Computed values

Formula & Symmetry & Theory & E$_{form}$ [eV atom⁻¹] \\
\hline
triclinic Al$_{4}$B$_{14}$Ba$_{6}$O$_{33}$ & P-1 & BLYP & -2.9 \\